Relaxed structures from a DFT study of the aqueous equilibrium [Sc(C2O4)(H2O)5]⁺ ⇌ [Sc(C2O4)(OH)(H2O)4] + H⁺; ligand, in any protonation state: oxalate

They can include metastable forms and fragments. Learned potentials proposed many of the starting structures.

A dissolved species (2 C, 9 H, 9 O and 1 Sc atoms, singlet), relaxed in B3LYP-D4 in a continuum of water:
21
pbc="F F F"
Sc -0.012 0.148 0.249
O -0.092 -1.873 1.002
C -0.964 -2.697 0.555
O -1.115 -3.867 0.915
C -1.883 -2.08 -0.548
O -1.611 -0.855 -0.804
O -2.765 -2.758 -1.081
O 1.318 2.054 0.203
O 1.22 -0.364 -1.57
O -1.014 1.634 -1.164
O 1.971 -0.309 1.239
O -0.923 0.892 1.805
H 0.979 2.79 0.737
H 1.508 2.436 -0.669
H 0.922 -0.071 -2.446
H 2.182 -0.24 -1.557
H -1.912 1.37 -1.417
H -1.063 2.571 -0.916
H 1.97 -1.022 1.897
H 2.467 0.431 1.624
H -1.182 1.812 1.946

A dissolved species (2 C, 7 H, 8 O and 1 Sc atoms, singlet), relaxed in B3LYP-D4 in a continuum of water:
18
pbc="F F F"
Sc -0.325 -0.184 -0.328
O -0.405 -0.193 1.779
C -0.481 0.93 2.401
O -0.521 1.084 3.62
C -0.522 2.171 1.441
O -0.599 3.31 1.899
O -0.47 1.854 0.196
O 1.914 -0.108 -0.127
O 0.275 0.32 -2.387
O 0.109 -2.348 -0.38
O -2.139 -0.549 -0.866
H -2.587 -1.184 -1.439
H 0.895 -2.726 0.046
H -0.398 0.589 -3.033
H 2.502 -0.592 -0.73
H 2.288 -0.224 0.761
H 1.068 0.848 -2.578
H -0.603 -2.998 -0.276

A dissolved species (2 C, 11 H, 10 O and 1 Sc atoms, singlet), relaxed in B3LYP-D4 in a continuum of water:
24
pbc="F F F"
Sc 0.01 0.246 -0.253
O -0.08 1.031 1.746
C -0.733 0.437 2.674
O -0.86 0.835 3.836
C -1.4 -0.907 2.222
O -1.206 -1.191 0.998
O -2.041 -1.578 3.044
O -0.171 1.952 -1.286
O 2.126 1.129 0.275
O -2.259 0.924 -0.211
O 1.34 -1.492 0.437
O -0.994 -1.156 -1.721
O 1.474 -0.239 -2.087
H 0.634 2.342 -1.653
H 2.479 1.78 -0.352
H 2.035 1.605 1.116
H -2.448 1.481 -0.982
H -2.925 0.22 -0.215
H 2.202 -1.703 0.047
H 0.88 -2.336 0.564
H -0.363 -1.658 -2.262
H -1.572 -1.81 -1.297
H 2.412 -0.373 -1.882
H 1.46 0.461 -2.759

A dissolved species (2 C, 9 H, 9 O and 1 Sc atoms, singlet), relaxed in B3LYP-D4 in a continuum of water:
21
pbc="F F F"
Sc 0.353 0.223 0.009
O -0.36 -0.257 -1.971
C -0.088 -1.392 -2.498
O -0.444 -1.783 -3.612
C 0.779 -2.307 -1.574
O 1.06 -1.765 -0.449
O 1.124 -3.43 -1.95
O 0.904 -0.81 1.953
O -1.703 -0.443 0.664
O 0.124 1.796 1.69
O -0.74 2.037 -0.825
O 2.099 1.02 -0.356
H 0.949 -1.777 1.882
H 0.428 -0.614 2.776
H -2.483 -0.12 0.185
H -1.948 -0.45 1.603
H 0.858 1.839 2.324
H -0.681 1.749 2.231
H -1.358 1.861 -1.551
H -1.18 2.659 -0.226
H 2.307 1.962 -0.305

A dissolved species with 12 outer waters (2 C, 33 H, 21 O and 1 Sc atoms, singlet), relaxed in B3LYP-D4 in a continuum of water:
57
pbc="F F F"
Sc 0.195 0.73 0.163
O -0.592 0.47 -1.835
C -0.506 -0.653 -2.418
O -1.092 -0.962 -3.472
C 0.407 -1.677 -1.686
O 0.798 -1.252 -0.543
O 0.687 -2.76 -2.201
O 0.92 -0.431 1.918
O -1.801 0.046 0.781
O -0.061 2.12 2.012
O -0.724 2.715 -0.465
O 2.009 1.481 -0.216
H 0.673 -1.391 1.993
H 0.793 -0.061 2.803
H -2.614 0.216 0.232
H -2.027 0.207 1.727
H 0.755 2.353 2.48
H -0.66 1.706 2.682
H -1.378 2.812 -1.216
H -1.097 3.176 0.302
H 2.091 2.423 -0.451
O -1.827 0.632 3.447
H -2.567 0.954 3.983
H -1.492 -0.189 3.896
O 3.268 0.125 -2.255
H 3.478 -0.722 -1.83
H 2.792 0.625 -1.545
O -1.083 -3.29 -4.989
H -1.041 -2.495 -4.411
H -1.678 -3.034 -5.71
O 0.294 -2.993 2.381
H -0.273 -3.442 1.736
H 1.192 -3.417 2.305
O 3.365 -2.03 0.174
H 2.435 -1.818 -0.07
H 3.697 -1.19 0.57
O -3.998 0.445 -0.712
H -3.792 0.495 -1.676
H -4.394 1.304 -0.5
O 2.809 -3.907 2.058
H 3.354 -3.755 2.845
H 3.1 -3.219 1.401
O 4.095 0.483 1.13
H 3.319 0.915 0.672
H 3.904 0.564 2.076
O 1.579 4.217 -1.098
H 1.69 4.912 -0.432
H 0.702 3.82 -0.903
O -0.91 -1.685 4.53
H -0.458 -2.206 3.827
H -0.246 -1.574 5.228
O -2.39 3.099 -2.512
H -3.164 3.629 -2.266
H -2.758 2.259 -2.878
O -3.309 0.652 -3.387
H -3.939 0.505 -4.109
H -2.533 0.065 -3.564

A dissolved species with 12 outer waters (2 C, 31 H, 20 O and 1 Sc atoms, singlet), relaxed in B3LYP-D4 in a continuum of water:
54
pbc="F F F"
Sc -0.976 0.383 -0.628
O -1.274 0.628 1.465
C -1.291 1.821 1.944
O -1.251 2.123 3.135
C -1.342 2.929 0.838
O -1.435 4.117 1.157
O -1.275 2.469 -0.354
O 1.198 0.651 -0.207
O -0.296 0.583 -2.684
O -0.545 -1.712 -0.404
O -2.829 -0.072 -1.215
H -3.553 0.508 -0.898
H 0.325 -2.14 -0.645
H 0.592 0.189 -2.866
H 1.775 0.328 -0.938
H 1.518 0.229 0.644
H -0.956 0.214 -3.324
H -1.29 -2.315 -0.648
O 1.833 -2.704 -1.067
H 1.887 -3.637 -1.385
H 2.478 -2.615 -0.319
O 2.188 -0.463 -2.503
H 3.02 -0.388 -2.991
H 2.154 -1.378 -2.118
O 1.973 -5.303 -1.965
H 1.167 -5.806 -1.769
H 2.065 -5.361 -2.929
O 1.982 -0.322 2.147
H 2.015 0.531 2.643
H 1.194 -0.799 2.509
O -2.976 -2.746 -1.026
H -3.091 -3.117 -1.913
H -3.094 -1.762 -1.136
O 3.542 -2.273 1.02
H 3.103 -1.519 1.481
H 4.398 -1.927 0.727
O 1.787 2.206 3.291
H 0.837 2.192 3.496
H 1.837 2.643 2.407
O 0.098 5.257 3.234
H 0.717 4.569 3.52
H -0.464 4.809 2.566
O 1.899 3.212 0.709
H 1.665 2.368 0.264
H 2.813 3.39 0.441
O -0.372 -1.445 3.019
H -0.561 -2.262 2.532
H -0.83 -0.738 2.506
O -2.548 -0.298 -3.891
H -2.588 -1.236 -4.133
H -2.815 -0.264 -2.932
O -4.732 1.719 -0.128
H -5.463 2.004 -0.699
H -4.214 2.526 0.018
